First-principles data

Formula & Symmetry & Case & Functional & Remark & Result \\
\hline
Mg5Pd6Sn & P2/m & (001) face, 13.2-Å-thick slab & DFT-r2SCAN & - & γ_surf 1.2 J m⁻² \\
MgTiTa2O8 & C2 & V(Ta)⁰ center (6-fold site), 24-atom simulation cell & DFT (LDA) & - & net spin magnetisation per cell 5.001 Bohr magnetons; largest local spin magnetic moment μ_spin 0.882 Bohr magnetons \\
Hf2PtSe3Te3 & Cm & sheet, 2 layers & vdW-DF2 & doubtful: the cells may differ in a second way, such as a distortion that only some of them made, so their differences needn't come from the stated change & valence band maximum below the vacuum level 5.0 eV \\
Cs2Sb2Al2O7 & P-3m1 & (10-10) face, 9.9-Å-thick slab & HISS & - & conduction band minimum below the vacuum level 2.3 eV \\
Ag9Zn2Al & P4/mmm & neutral Zn-on-Ag antisite (site 2 of 4), 24-atom cell, from the pure elements & optB88-vdW & doubtful: it includes the strain energy of another functional's geometry & defect formation enthalpy ΔH_f 0.1 eV \\
Ag6TaNbS8 & P-4m2 & V(S)⁰ center (next to 3 Ag and 1 Nb), 32-atom simulation cell & HISS+SOC & - & computed largest E_g near the Fermi energy 2.899 eV; computed energy of the lowest unoccupied state relative to the highest occupied state 2.899 eV \\
yttrium hexaboride (YB6) & Pm-3m & Au(Y) center, substitution level 1/4 & DFT (LDA) & - & DOS within ~0.4 eV of E_F 0.123 states/eV per atom \\
Cd2Zn3O5 & R-3m & In(Cd) center, substitution level 1/8 & vdW-DF2 & doubtful: it includes the strain energy of another functional's geometry & substitution energy E_sub -0.4 eV \\
PdNiIn2Bi & P3m1 & (11-20) face, 4.5-Å-thick slab & DFT-r2SCAN & - & DOS within ~0.2 eV of E_F 0.669 states/eV per atom \\
aluminium diboride (AlB2) & - & (10-11)-cut slab, thickness of about 10 Å, with substitution of the outermost Al by Ti & DFT (LDA) & - & electron work function 4.4 eV \\
lithium superoxide (LiO2) & Pbca & (001) face, 7.4-Å-thick slab & DFT-r2SCAN & - & mean nearest-neighbor separation 1.551 angstrom; distance between the top and bottom atomic planes of the slab 6.149 angstrom; shortest interatomic distance 1.331 angstrom \\
barium molybdate(VI) (BaMoO4) & P21/m & (001) face, 14.9-Å-thick slab & DFT-HSE06 & - & conduction band minimum below the vacuum level 1.0 eV \\
MgNbRuAl & F-43m & - & DFT-r2SCAN & - & lattice constant a 6.280 angstrom \\
V4AlSe8 & F-43m & Mo(V) center, substitution level 1/8 & DFT-PBEsol & - & substitution energy E_sub 0.3 eV \\
Fr2SnI4 & - & (100)-cut slab, slab thickness of about 12 Å, indexed in the ordered cell, I atoms nearest the surface replaced with Br & HISS & - & valence band maximum below the vacuum level 5.2 eV \\
InGeS3 & - & two-dimensional crystal & DFT-HSE06 & - & lattice constant a 6.312 angstrom; height difference Δz between the highest and lowest atoms 3.359 angstrom \\
CaPtSn & P-62m & (10-10) face, 12.7-Å-thick slab & HSE12s & - & electron work function 3.0 eV \\
Cd4SnSe2Te3 & C2 & - & DFT-PBEsol & - & DOS within ~0.4 eV of E_F 0.192 states/eV per atom \\
1T-titanium disulphide & P-3m1 & Sb(S) center, substitution level 1/18 & mBEEF & doubtful: it includes the strain energy of another functional's geometry & substitution energy E_sub 2.5 eV \\
CsNaPH & P3m1 & - & DFT-r2SCAN & - & computed VBM–CBM gap 1.5 eV \\
Au7Zn2Ga2 & Imm2 & (010) face, 18.5-Å-thick slab & BEEF-vdW & doubtful: it includes the strain energy of another functional's geometry & γ_surf 0.5 J m⁻² \\
RhPd6Pt2 & Immm & - & DFT-r2SCAN & - & DOS within ~0.4 eV of E_F 1.661 states/eV per atom; mixing enthalpy with respect to I4/mmm RhPt8 and I4/mmm RhPd8 -11.65 meV/atom \\
BaCuSi & P213 & neutral Si vacancy, 24-atom cell, from the pure elements & PET-MAD-S 1.6 (machine-learned potential) & - & defect formation enthalpy ΔH_f 1.6 eV \\
CaMnCl6 & - & two-dimensional crystal & HISS & - & computed largest E_g near the Fermi energy 3.155 eV; computed energy of the lowest unoccupied state relative to the highest occupied state 3.155 eV; largest local spin magnetic moment μ_spin 3.300 Bohr magnetons \\
TiIr2Ga & I4/mmm & - & DFT-r2SCAN & - & cell volume per atom 14 Å³/atom \\
Ba4GaO & Pmn21 & (100) face, 10.6-Å-thick slab & DFT-r2SCAN & - & γ_surf 0.3 J m⁻² \\
Zn3Se2S & I-4m2 & - & DFT-r2SCAN & - & G_H 32.49 GPa; E_VRH 84.52 GPa; elastic tensor component C11 122.8 GPa; elastic tensor component C12 32.14 GPa; elastic tensor component C13 57.18 GPa; elastic tensor component C33 96.80 GPa \\
IrSn2Pb2 & Pnc2 & - & DFT-r2SCAN & - & DOS within ~0.4 eV of E_F 0.393 states/eV per atom; mixing enthalpy with respect to P4/nbm IrSn4 and P4/nbm IrPb4 15.24 meV/atom \\
BaSbAs & P3m1 & - & DFT-r2SCAN & - & lattice constant a 4.853 angstrom; c-axis lattice parameter 4.823 angstrom; density 5.639 g/cc; mean nearest-neighbor separation 3.065 angstrom; shortest interatomic distance 2.834 angstrom \\
DySI & Pmmn & - & BEEF-vdW & not the ground state & magnetization M 1.7 μ_B/atom \\
ThFeH6 & R-3m & Fe(Th)⁰ center, 32-atom simulation cell & mBEEF & - & net spin magnetisation per cell 3.999 Bohr magnetons; largest local spin magnetic moment μ_spin 3.377 Bohr magnetons \\
Ti2WMoC4 & R3m & (11-20) surface, 4.6 Å film & DFT-HSE06 & - & computed VBM–CBM gap 0.0 eV \\